Relaxed structures from a DFT study of Bi on P's site at the In core of the 30° Shockley partial in InP (F-43m)

They can include metastable forms and reference structures, such as a clean host or a free molecule. Learned potentials proposed many of the starting structures, and made any amorphous part.

The defect in the perfect supercell (BiIn288P287, charge -2), relaxed in r2SCAN:
576
Lattice="21.7031 -20.4618 0 21.7031 20.4618 0 0 0 16.707" pbc="T T T"
P 21.709 -17.898 0.001
In 24.119 -17.048 0.001
P 16.879 -14.487 0.001
P 24.115 -14.491 0.001
In 19.292 -13.637 0.001
In 26.526 -13.64 0.001
P 12.056 -11.08 -0.001
P 19.29 -11.08 0
P 26.522 -11.083 0.001
In 14.467 -10.229 0
In 21.702 -10.23 0
In 28.932 -10.232 0.002
P 14.467 -7.672 -0.001
P 21.7 -7.673 0
P 28.932 -7.673 0.002
In 9.646 -6.819 -0.001
In 16.878 -6.821 0
In 24.111 -6.82 0
In 31.347 -6.822 0.006
P 9.647 -4.262 -0.001
P 16.877 -4.264 -0.001
P 24.106 -4.263 -0.001
P 31.28 -4.261 0.035
P 38.653 -4.262 0.038
In 4.83 -3.407 0
In 12.058 -3.41 -0.001
In 19.288 -3.412 -0.001
P 4.826 -0.85 0
P 12.058 -0.853 0
P 19.291 -0.855 -0.001
P 26.521 -0.851 0
P 33.737 -0.787 0.036
P 41.009 -0.845 0
In 0.012 0.007 0.002
In 7.237 0 0
In 14.469 -0.002 0
In 21.701 0 -0.001
In 28.932 0.005 0.005
In 36.175 0.002 0.006
P 7.235 2.557 0
P 14.469 2.555 0
P 21.702 2.558 -0.001
P 28.934 2.563 0
P 36.172 2.563 0.001
In 9.647 3.406 0.001
In 16.881 3.404 -0.001
In 24.112 3.412 -0.001
In 38.583 3.418 0.002
P 9.644 5.962 0.001
P 16.883 5.96 0.001
P 24.113 5.969 -0.001
P 31.345 5.978 -0.001
In 12.057 6.811 0.002
In 19.292 6.819 0
In 26.524 6.824 -0.001
In 33.759 6.825 -0.001
P 12.058 9.366 0
P 19.293 9.377 0
P 26.525 9.381 -0.001
In 14.485 10.182 0.025
In 21.703 10.232 -0.001
In 28.935 10.236 -0.001
P 14.492 12.729 0.036
P 21.706 12.79 0
P 28.937 12.793 -0.001
In 24.117 13.644 0
P 24.124 16.201 0.001
In 19.349 17.057 0.025
In 33.64 -3.326 0.194
In 20.498 -17.05 2.088
P 20.496 -14.492 2.089
P 27.733 -14.492 2.089
In 15.673 -13.636 2.089
In 22.908 -13.641 2.089
P 15.673 -11.079 2.089
P 22.905 -11.084 2.089
P 30.143 -11.083 2.088
In 10.85 -10.228 2.087
In 18.085 -10.229 2.089
In 25.316 -10.232 2.09
P 10.851 -7.671 2.087
P 18.084 -7.672 2.088
P 25.313 -7.675 2.089
P 32.552 -7.675 2.091
In 13.262 -6.82 2.088
In 20.495 -6.821 2.088
In 27.724 -6.822 2.09
In 34.961 -6.824 2.089
P 6.033 -4.26 2.088
P 13.262 -4.263 2.087
P 20.492 -4.264 2.087
P 27.691 -4.264 2.102
P 34.968 -4.262 2.149
In 8.444 -3.409 2.088
In 15.672 -3.411 2.087
In 22.901 -3.41 2.087
In 30.089 -3.404 2.117
In 37.381 -3.401 2.089
P 8.442 -0.852 2.089
P 15.674 -0.854 2.088
P 22.905 -0.852 2.088
P 1.215 -0.849 2.091
P 30.133 -0.843 2.097
P 37.38 -0.846 2.092
In 3.624 0.004 2.09
In 10.853 -0.001 2.089
In 18.085 -0.003 2.087
In 25.315 0.002 2.088
In 39.795 0.003 2.087
In 32.532 0.052 2.116
P 3.621 2.561 2.089
P 10.852 2.555 2.089
P 18.087 2.554 2.088
P 25.318 2.56 2.087
P 32.542 2.6 2.102
P 39.789 2.56 2.088
In 6.032 3.412 2.089
In 13.264 3.405 2.089
In 20.496 3.41 2.087
In 27.728 3.415 2.088
In 34.965 3.419 2.089
P 13.265 5.961 2.091
P 20.498 5.967 2.088
P 27.729 5.973 2.087
P 34.965 5.976 2.089
In 8.441 6.821 2.088
In 15.681 6.797 2.097
In 22.908 6.822 2.087
In 30.139 6.829 2.087
P 15.69 9.349 2.109
P 22.909 9.379 2.087
P 30.141 9.385 2.087
In 10.853 10.226 2.087
In 18.092 10.228 2.092
In 25.32 10.233 2.087
P 18.091 12.787 2.09
P 25.322 12.791 2.088
In 20.504 13.639 2.091
In 27.732 13.646 2.087
P 20.534 16.197 2.11
In 22.936 17.056 2.098
P 21.704 -17.903 4.176
In 24.115 -17.05 4.177
P 16.878 -14.493 4.177
P 24.114 -14.493 4.177
In 19.29 -13.641 4.177
In 26.526 -13.64 4.177
P 12.055 -11.078 4.177
P 19.289 -11.084 4.177
P 26.525 -11.082 4.177
In 14.467 -10.228 4.177
In 21.7 -10.232 4.177
In 28.937 -10.23 4.176
P 14.467 -7.672 4.176
P 21.698 -7.675 4.177
P 28.934 -7.671 4.177
In 9.647 -6.818 4.176
In 16.878 -6.821 4.176
In 24.108 -6.821 4.178
In 31.345 -6.816 4.179
P 9.65 -4.261 4.175
P 16.875 -4.264 4.176
P 24.093 -4.264 4.181
P 31.338 -4.257 4.181
P 38.589 -4.263 4.176
In 4.835 -3.407 4.18
In 12.06 -3.41 4.176
In 19.285 -3.412 4.174
In 26.498 -3.406 4.188
In 33.751 -3.402 4.21
P 12.059 -0.853 4.177
P 19.29 -0.856 4.175
P 40.997 -0.852 4.177
P 4.828 -0.849 4.178
P 26.515 -0.848 4.179
P 33.751 -0.842 4.181
In 0.003 0.001 4.177
In 7.239 0.003 4.177
In 14.47 -0.002 4.177
In 21.699 0 4.175
In 28.924 0.01 4.181
In 36.166 0.003 4.179
P 7.237 2.56 4.177
P 14.471 2.554 4.177
P 21.701 2.557 4.175
P 28.929 2.567 4.179
P 36.169 2.561 4.177
In 9.648 3.411 4.177
In 16.884 3.4 4.179
In 24.111 3.413 4.175
In 31.335 3.437 4.188
In 38.581 3.411 4.177
P 9.647 5.969 4.177
P 16.887 5.955 4.184
P 24.113 5.97 4.175
P 31.341 5.99 4.181
In 12.059 6.82 4.177
In 19.295 6.818 4.178
In 26.523 6.825 4.175
In 33.758 6.827 4.177
P 12.059 9.378 4.177
P 19.297 9.376 4.179
P 26.526 9.382 4.175
In 14.472 10.227 4.179
In 21.707 10.229 4.178
In 28.935 10.239 4.174
P 14.471 12.785 4.176
P 21.709 12.787 4.179
P 28.938 12.795 4.175
In 16.883 13.64 4.176
In 24.119 13.642 4.178
P 24.131 16.199 4.184
In 19.298 17.052 4.179
In 20.497 -17.051 6.265
P 20.496 -14.494 6.265
P 27.733 -14.492 6.265
In 15.672 -13.64 6.265
In 22.908 -13.641 6.265
P 15.672 -11.083 6.265
P 22.907 -11.084 6.265
P 30.143 -11.082 6.265
In 10.85 -10.226 6.265
In 18.083 -10.232 6.265
In 25.319 -10.231 6.265
P 10.851 -7.669 6.265
P 18.081 -7.674 6.265
P 25.316 -7.673 6.265
P 32.554 -7.672 6.265
In 13.262 -6.819 6.265
In 20.492 -6.823 6.265
In 27.726 -6.818 6.265
In 34.968 -6.825 6.265
P 6.041 -4.261 6.265
P 13.263 -4.262 6.265
P 20.483 -4.266 6.265
P 27.718 -4.26 6.265
P 34.974 -4.267 6.264
In 8.449 -3.408 6.265
In 15.673 -3.412 6.265
In 22.888 -3.409 6.265
In 30.128 -3.405 6.265
In 37.385 -3.41 6.265
P 1.209 -0.851 6.265
P 8.444 -0.85 6.265
P 15.675 -0.855 6.265
P 22.9 -0.852 6.265
P 37.377 -0.851 6.265
P 30.135 -0.846 6.265
In 3.621 0.002 6.265
In 10.855 0.001 6.265
In 18.087 -0.007 6.265
In 25.309 0.006 6.265
In 32.545 0.014 6.265
In 39.789 0.001 6.265
P 18.09 2.549 6.265
P 3.619 2.56 6.265
P 10.854 2.559 6.265
P 25.313 2.563 6.265
P 32.547 2.571 6.265
P 39.788 2.559 6.265
In 6.03 3.412 6.265
In 13.266 3.409 6.265
In 20.498 3.408 6.265
In 27.722 3.419 6.265
In 34.962 3.415 6.265
P 13.265 5.967 6.265
P 20.501 5.965 6.265
P 27.727 5.976 6.265
P 34.963 5.972 6.265
In 8.441 6.822 6.265
In 15.677 6.816 6.265
In 22.911 6.82 6.265
In 30.133 6.841 6.265
P 15.679 9.374 6.265
P 22.913 9.377 6.265
P 30.138 9.395 6.265
In 10.852 10.232 6.265
In 18.089 10.23 6.265
In 25.323 10.232 6.265
P 18.089 12.788 6.265
P 25.325 12.789 6.265
In 20.5 13.641 6.265
In 27.735 13.644 6.265
P 20.505 16.199 6.265
In 22.915 17.053 6.265
P 24.093 -4.264 8.349
P 31.338 -4.257 8.349
In 4.835 -3.407 8.35
In 26.498 -3.406 8.342
In 33.751 -3.403 8.319
P 33.751 -0.842 8.349
In 28.924 0.01 8.349
In 31.334 3.437 8.342
P 16.887 5.955 8.346
P 31.341 5.99 8.349
P 24.132 16.199 8.345
P 21.704 -17.903 8.353
In 24.115 -17.05 8.353
P 16.878 -14.493 8.353
P 24.114 -14.493 8.353
In 19.29 -13.641 8.353
In 26.526 -13.64 8.353
P 12.055 -11.078 8.353
P 19.289 -11.084 8.353
P 26.525 -11.082 8.353
In 14.467 -10.228 8.353
In 21.7 -10.232 8.352
In 28.937 -10.23 8.353
P 14.467 -7.672 8.353
P 21.698 -7.675 8.353
P 28.934 -7.671 8.353
In 9.647 -6.818 8.354
In 16.878 -6.821 8.353
In 24.108 -6.821 8.352
In 31.345 -6.816 8.351
P 9.65 -4.261 8.354
P 16.875 -4.264 8.354
P 38.589 -4.263 8.354
In 12.06 -3.41 8.354
In 19.285 -3.412 8.356
P 12.059 -0.853 8.353
P 19.29 -0.856 8.355
P 40.997 -0.852 8.353
P 4.829 -0.85 8.352
P 26.515 -0.848 8.35
In 0.003 0.001 8.353
In 7.239 0.003 8.352
In 14.47 -0.002 8.353
In 21.699 0 8.355
In 36.166 0.003 8.35
P 7.237 2.56 8.352
P 14.471 2.554 8.352
P 21.701 2.557 8.355
P 28.929 2.567 8.35
P 36.169 2.561 8.353
In 9.648 3.411 8.353
In 16.884 3.4 8.351
In 24.111 3.413 8.356
In 38.582 3.411 8.353
P 9.647 5.969 8.353
P 24.113 5.97 8.355
In 12.059 6.82 8.353
In 19.295 6.818 8.352
In 26.523 6.825 8.355
In 33.758 6.827 8.353
P 12.059 9.378 8.353
P 19.297 9.376 8.351
P 26.526 9.382 8.355
In 14.472 10.227 8.351
In 21.707 10.229 8.352
In 28.935 10.238 8.356
P 14.471 12.785 8.354
P 21.709 12.787 8.351
P 28.938 12.795 8.355
In 16.883 13.64 8.354
In 24.119 13.642 8.352
In 19.298 17.052 8.351
In 20.498 -17.049 10.441
P 20.496 -14.492 10.441
P 27.733 -14.492 10.441
In 15.673 -13.636 10.44
In 22.908 -13.641 10.441
P 15.673 -11.079 10.441
P 22.905 -11.084 10.441
P 30.143 -11.083 10.442
In 10.85 -10.228 10.442
In 18.085 -10.229 10.441
In 25.316 -10.232 10.44
P 10.851 -7.671 10.442
P 18.084 -7.672 10.441
P 25.313 -7.675 10.441
P 32.552 -7.675 10.439
In 13.262 -6.82 10.442
In 20.495 -6.821 10.442
In 27.724 -6.822 10.44
In 34.961 -6.824 10.441
P 6.033 -4.26 10.441
P 13.262 -4.263 10.442
P 20.492 -4.264 10.443
P 27.69 -4.264 10.428
P 34.968 -4.262 10.38
In 8.444 -3.409 10.442
In 15.672 -3.411 10.443
In 22.901 -3.41 10.443
In 30.088 -3.404 10.412
In 37.381 -3.401 10.441
P 8.442 -0.852 10.441
P 15.674 -0.854 10.442
P 22.905 -0.852 10.442
P 1.215 -0.849 10.439
P 30.133 -0.843 10.433
P 37.381 -0.846 10.437
In 3.624 0.004 10.44
In 10.853 -0.001 10.441
In 18.085 -0.003 10.443
In 25.315 0.002 10.442
In 39.796 0.003 10.443
In 32.532 0.053 10.413
P 3.621 2.561 10.44
P 10.852 2.555 10.44
P 18.087 2.554 10.442
P 25.318 2.56 10.443
P 32.542 2.6 10.428
P 39.789 2.56 10.442
In 6.032 3.412 10.441
In 13.264 3.405 10.441
In 20.496 3.41 10.443
In 27.728 3.415 10.442
In 34.966 3.419 10.441
P 13.265 5.961 10.439
P 20.498 5.967 10.442
P 27.729 5.973 10.443
P 34.965 5.976 10.441
In 8.441 6.821 10.441
In 15.681 6.797 10.433
In 22.908 6.822 10.443
In 30.139 6.829 10.443
P 15.69 9.349 10.421
P 22.909 9.379 10.443
P 30.141 9.385 10.443
In 10.853 10.226 10.443
In 18.092 10.228 10.438
In 25.32 10.233 10.443
P 18.091 12.787 10.44
P 25.322 12.791 10.442
In 20.504 13.639 10.438
In 27.732 13.646 10.442
P 20.534 16.197 10.42
In 22.936 17.056 10.432
In 33.638 -3.324 12.333
P 21.709 -17.898 12.529
In 24.119 -17.048 12.528
P 16.879 -14.487 12.529
P 24.115 -14.491 12.529
In 19.292 -13.637 12.529
In 26.526 -13.64 12.529
P 12.056 -11.08 12.53
P 19.29 -11.08 12.529
P 26.522 -11.083 12.528
In 14.467 -10.229 12.53
In 21.702 -10.23 12.53
In 28.932 -10.232 12.528
P 14.467 -7.672 12.53
P 21.7 -7.673 12.53
P 28.932 -7.673 12.528
In 9.646 -6.819 12.53
In 16.878 -6.821 12.53
In 24.111 -6.82 12.53
In 31.347 -6.822 12.524
P 9.647 -4.262 12.53
P 16.877 -4.264 12.53
P 24.106 -4.263 12.531
P 31.279 -4.261 12.494
P 38.653 -4.262 12.492
In 4.83 -3.407 12.53
In 12.058 -3.41 12.53
In 19.288 -3.412 12.53
In 26.515 -3.409 12.532
P 4.826 -0.85 12.53
P 12.058 -0.853 12.53
P 19.291 -0.855 12.53
P 26.521 -0.851 12.53
P 33.737 -0.786 12.494
P 41.009 -0.845 12.529
In 0.012 0.007 12.527
In 7.237 0 12.53
In 14.469 -0.002 12.53
In 21.701 0 12.531
In 28.932 0.005 12.525
In 36.175 0.002 12.524
P 7.235 2.557 12.529
P 14.469 2.555 12.53
P 21.702 2.558 12.53
P 28.934 2.563 12.53
P 36.171 2.563 12.529
In 9.647 3.406 12.529
In 16.881 3.404 12.53
In 24.112 3.412 12.531
In 31.344 3.421 12.532
In 38.583 3.418 12.528
P 9.644 5.962 12.529
P 16.883 5.96 12.529
P 24.113 5.969 12.531
P 31.345 5.978 12.531
In 12.057 6.811 12.528
In 19.292 6.819 12.53
In 26.524 6.824 12.531
In 33.759 6.825 12.53
P 12.058 9.366 12.53
P 19.292 9.377 12.53
P 26.525 9.381 12.531
In 14.485 10.182 12.505
In 21.703 10.232 12.531
In 28.935 10.236 12.531
P 14.492 12.729 12.494
P 21.706 12.79 12.53
P 28.937 12.793 12.53
In 16.887 13.638 12.533
In 24.117 13.644 12.53
P 24.124 16.201 12.529
In 19.349 17.056 12.505
In 20.516 -17.03 14.618
P 20.504 -14.477 14.618
P 27.722 -14.502 14.618
In 15.673 -13.639 14.618
In 22.916 -13.632 14.618
P 15.673 -11.081 14.618
P 22.91 -11.076 14.618
P 30.117 -11.11 14.618
In 10.85 -10.228 14.618
In 18.084 -10.23 14.618
In 25.321 -10.227 14.618
P 10.851 -7.671 14.618
P 18.084 -7.673 14.618
P 25.319 -7.67 14.618
P 32.511 -7.731 14.618
In 34.965 -7.059 14.619
In 13.262 -6.82 14.618
In 20.495 -6.821 14.618
In 27.73 -6.819 14.618
P 6.033 -4.26 14.618
P 13.262 -4.263 14.618
P 20.492 -4.264 14.618
P 27.724 -4.261 14.618
Bi 34.971 -4.255 14.616
In 8.444 -3.409 14.618
In 15.673 -3.411 14.618
In 22.901 -3.41 14.618
In 30.135 -3.399 14.618
In 37.618 -3.326 14.619
P 1.211 -0.85 14.618
P 8.442 -0.852 14.618
P 15.674 -0.854 14.618
P 22.906 -0.852 14.618
P 30.134 -0.845 14.618
P 37.423 -0.788 14.618
In 3.621 0.001 14.618
In 10.853 -0.001 14.618
In 18.085 -0.003 14.618
In 25.317 0.002 14.618
In 32.544 0.005 14.618
In 39.828 0.05 14.618
P 3.616 2.557 14.618
P 10.852 2.556 14.618
P 18.087 2.553 14.618
P 25.318 2.559 14.618
P 32.551 2.565 14.618
P 39.808 2.597 14.618
In 6.027 3.404 14.618
In 13.264 3.406 14.618
In 20.497 3.41 14.619
In 27.729 3.413 14.618
In 34.965 3.414 14.618
P 13.264 5.963 14.618
P 20.497 5.967 14.618
P 27.73 5.971 14.618
P 34.965 5.971 14.618
In 8.43 6.8 14.618
In 15.677 6.809 14.618
In 22.907 6.822 14.619
In 30.139 6.829 14.618
P 15.676 9.365 14.618
P 22.909 9.379 14.618
P 30.141 9.385 14.618
In 10.822 10.184 14.618
In 18.085 10.225 14.619
In 25.319 10.234 14.618
P 18.092 12.785 14.618
P 25.321 12.791 14.618
In 20.503 13.645 14.618
In 27.732 13.645 14.618
P 20.513 16.203 14.618
In 22.922 17.054 14.618
In 26.515 -3.409 16.705
In 31.344 3.421 16.705
In 16.888 13.638 16.704
